RuSi in #221, in compression along [110], other stresses relaxed; RPBE; true compressive stress (at 0.8% compressive strain) 1.72 GPa; true compressive stress (at 2% compressive strain) 4.68 GPa; true compressive stress (at 4% compressive strain) 10.8 GPa; true compressive stress (at 6% compressive strain) 18.0 GPa; true compressive stress (at 8% compressive strain) 25.6 GPa
BAs in #216, in compression along [100], other stresses relaxed; RPBE; true compressive stress (at 12% compressive strain) 24.2 GPa; true compressive stress (at 14% compressive strain) 26.3 GPa; true compressive stress (at 16% compressive strain) 27.9 GPa; true compressive stress (at 18% compressive strain) 29.0 GPa; true compressive stress (at 20% compressive strain) 29.6 GPa; true compressive stress (at 22% compressive strain) 30.0 GPa